Q: What does r2SCAN give for Sc8As3PS3 (R-3m)?
A: The stiffness coefficient c11 is 162 GPa, the stiffness coefficient c12 is 43.1 GPa, the stiffness coefficient c13 is 56.2 GPa, the stiffness coefficient c33 is 153 GPa, the stiffness coefficient c44 is 70.2 GPa and the stiffness coefficient c14 is -16.1 GPa.